DFT results

scission by HF(aq) with H3PO4(aq) of the Si–N bond in the Si(NH2)(OH)2-N(SiH3)2 cluster model of SiN_x, 3 further explicit waters, etchant at 1 mol/L, its parts already together, associative path
functional: ωB97M-V/SMD//B3LYP-D4
remark: this method missed its lab check; probably overstates the barrier, as another protonated group would leave first; ωB97M-V's Si-N barriers are far below those from measured etch rates
gas-phase electronic term ΔE‡_gas of the Gibbs energy of activation at 25 °C: 129.9 kJ/mol
continuum solvation term of the activation Gibbs energy ΔG‡ at 25 °C: -110.4 kJ/mol
zero-point energy contribution to the Gibbs free energy of activation at 25 °C: 3.0 kJ/mol
thermal correction to ΔH‡ at 25 °C (ZPE not included): -3.7 kJ/mol
−TΔS‡ at 25 °C: 9.0 kJ/mol

reaction of the OH⁻ anion with SiF3–OSiH3 (model compound for SiO2) that cleaves the Si–O linkage in water, 2 further explicit waters, etchant at 1 mol/L, associative path
functional: ωB97M-V/SMD//B3LYP-D4
remark: this method missed its lab check
gas-phase electronic term ΔE‡_gas of the Gibbs energy of activation at 25 °C: 116.7 kJ/mol
continuum solvation term of the activation Gibbs energy ΔG‡ at 25 °C: -42.6 kJ/mol
zero-point energy contribution to the Gibbs free energy of activation at 25 °C: -11.0 kJ/mol
thermal correction to ΔH‡ at 25 °C (ZPE not included): -6.6 kJ/mol
−TΔS‡ at 25 °C: 15.7 kJ/mol

cleavage of the Si–N bond of the silicon nitride cluster model SiF3-N(SiH3)2 by HF in aqueous solution, no further explicit waters, etchant at 1 mol/L, associative path
functional: ωB97M-V/SMD//B3LYP-D4
remark: this method missed its lab check; ωB97M-V's Si-N barriers are far below those from measured etch rates
gas-phase electronic term ΔE‡_gas of the Gibbs energy of activation at 25 °C: 78.1 kJ/mol
continuum solvation term of the activation Gibbs energy ΔG‡ at 25 °C: -14.9 kJ/mol
zero-point energy contribution to the Gibbs free energy of activation at 25 °C: 0.3 kJ/mol
thermal correction to ΔH‡ at 25 °C (ZPE not included): -2.5 kJ/mol
−TΔS‡ at 25 °C: 35.2 kJ/mol

cleavage of the Hf–O bond by H2O2 (O–O bond retained) in water for the Hf(OH)F2-OHf(OH)3 cluster model of HfO2, 3 further explicit waters, etchant at 1 mol/L, a path on which the metal first binds the new group
functional: ωB97M-V/SMD//B3LYP-D4
remark: this method missed its lab check; the metal has fewer neighbors than in many solids, so may react far more easily than its film; the metal may hold too few waters; ωB97M-V's barriers on metals are below measured ones; forms with a further bridge, which can be much lower, were left out
gas-phase electronic term ΔE‡_gas of the Gibbs energy of activation at 25 °C: 121.0 kJ/mol
continuum solvation term of the activation Gibbs energy ΔG‡ at 25 °C: -50.6 kJ/mol
zero-point energy contribution to the Gibbs free energy of activation at 25 °C: -3.9 kJ/mol
thermal correction to ΔH‡ at 25 °C (ZPE not included): -1.4 kJ/mol
−TΔS‡ at 25 °C: 2.4 kJ/mol